Computed values

According to DFT (LDA), Au2Zr3Hf(110) surface [#99] (9.2 Å film) has a calculated energy band gap of 0.00 eV. According to r2SCAN+SOC, Cu2RhMg3 [#123] has a mean atomic volume of 15.0 Å^3/atom. According to SevenNet-l3i5 (machine-learned potential), Mg6Ba2Si3 [#189] has a VRH shear modulus G of 17.68 GPa, a VRH-averaged elastic modulus E of 45.76 GPa, a single-crystal elastic constant C11 of 64.45 GPa, a single-crystal elastic constant C12 of 26.78 GPa, a single-crystal elastic constant C13 of 19.97 GPa and a single-crystal elastic constant C33 of 71.23 GPa. According to HSEsol+SOC, the (110) surface of LaYPdCu [F-43m] (5.0 Å film) (remark: doubtful: it includes the strain energy of another functional's geometry) has a surface energy of 0.88 J m-2. According to MVS, the (110) surface of ScHfIrPd [F-43m] (6.9 Å film) has a near-Fermi-level density of states (DOS, window half-width ≈ 0.2 eV) of 0.688 states/eV per atom. According to DFT-r2SCAN, a neutral In vacancy (next to 3 N) in Al3In3N2As4 [#156] (36-atom cell) has a near-Fermi-level density of states (DOS, window half-width ≈ 0.4 eV) of 0.310 states/eV per atom. At the DFT-PBEsol level, CeMo6S8 [R-3] shows a unit cell dimension a of 8.945 Å and a lattice parameter c of 11.37 Å. According to DFT-r2SCAN, Ga2Al2S2Te3Se [P1] has a conduction-band effective mass of 0.50 m_0. According to HSE12, the (100) surface of FeCo5Ni12 [Cmmm] (10.4 Å film) (remark: doubtful: the run may have ended in a false, metastable or unconverged electronic or spin state) has a near-Fermi-level density of states (DOS, window half-width ≈ 0.2 eV) of 0.151 states/eV per atom, a spin polarization P close to the Fermi level of 38.53 % and a largest local spin magnetic moment μ_spin of 3.510 Bohr magnetons. According to rMS-RPBEl, YbPt2 [Fd-3m] has a near-Fermi-level density of states (DOS, window half-width ≈ 0.4 eV) of 0.589 states/eV per atom. According to DFT-r2SCAN, Ag substituting for Ti in Ruddlesden–Popper Sr3Ti2O7 [I4/mmm] (1 in 8) has a unit cell dimension a of 3.922 Å, a lattice parameter c of 20.33 Å, an average bond length at the dopant site (6 nearest neighbors) of 2.029 Å and a ΔV/V (per-atom volumes) of 0.959 %. According to r2SCAN+rVV10, Rb2AgCl7 [C2/m] has a formation enthalpy of -1.20 eV per atom.